DFT results

MEAM (force field) gives aluminum nitride (P4_2/mnm) (+3% uniaxial deformation along [110]) a ΔE vs. the undeformed cell of 4.881 meV/atom and a tension-positive uniaxial stress of 4.744 GPa.
r2SCAN predicts that ScInN2 (scandium indium nitride) (R3m) (-0.75% uniaxial deformation along [0001]) has a ΔE vs. the undeformed cell of 0.524 meV/atom and a tension-positive uniaxial stress of -1.441 GPa.
r2SCAN+D3(BJ) gives AgAuAl2O4 (silver gold aluminum oxide) (P-6m2) (+1% uniaxial deformation along [0001]) a ΔE vs. the undeformed cell of 1.493 meV/atom and a tension-positive uniaxial stress of 4.795 GPa.
PBEsol gives La3AuS6 (lanthanum gold sulfide) (P-1) (under biaxial strain of -1.2% in the (001) plane) a ΔE vs. the undeformed cell of 2.173 meV/atom and an avg. in-plane stress (+ = tension) of -1.173 GPa.
BEEF-vdW predicts that spinel cadmium aluminate (+3% [110]/[001] shear strain) has a ΔE vs. the undeformed cell of 3.132 meV/atom and a shearing stress of 3.056 GPa.
SevenNet-l3i5 (machine-learned potential) predicts that HfZr2C3 (hafnium zirconium carbide) (P3m1) (+1.6% equibiaxial strain in (0001), other strain components zero) has a ΔE vs. the undeformed cell of 8.576 meV/atom and an avg. in-plane stress (+ = tension) of 5.105 GPa.
PBEsol predicts that Mg2Hg2ZnS5 (R3m) (-2.25% biaxial strain in the (11-20) plane) has a ΔE vs. the undeformed cell of 6.536 meV/atom and an avg. in-plane stress (+ = tension) of -1.988 GPa.
LDA gives stannous chloride (C2/m) (under biaxial strain of -1.2% in the (100) plane) a ΔE vs. the undeformed cell of 0.564 meV/atom and an avg. in-plane stress (+ = tension) of -0.308 GPa.
CHGNet 0.3.0 (machine-learned potential) predicts that rock-salt lanthanum monoxide (under biaxial strain of +1.5% in the (001) plane) has a ΔE vs. the undeformed cell of 3.450 meV/atom and an avg. in-plane stress (+ = tension) of 2.396 GPa.
r2SCAN gives MgCd2O3 (magnesium cadmium oxide) (P-3m1) (under biaxial strain of +1.5% in the (0001) plane) a ΔE vs. the undeformed cell of 3.921 meV/atom and an avg. in-plane stress (+ = tension) of 3.656 GPa.
SCAN+rVV10 gives CsClF6 (R-3m) (+2% uniaxial deformation along [11-20]) a ΔE vs. the undeformed cell of 0.067 meV/atom and a tension-positive uniaxial stress of 0.298 GPa.
r2SCAN predicts that LiAgAl2Se4 (lithium silver aluminum selenide) (I-42m) (+3.6% [110]/[001] shear strain) has a ΔE vs. the undeformed cell of 1.928 meV/atom and a shearing stress of 0.725 GPa.